r²SCAN predicts that MnCo5 [Cmmm] has an atomic volume of 11 A^3/atom.
r2SCAN+rVV10 predicts that AlGeTe$_{3}$ [R$\bar{3}$, rhombohedral] has a bulk modulus B$_{0}$ of 29 GPa.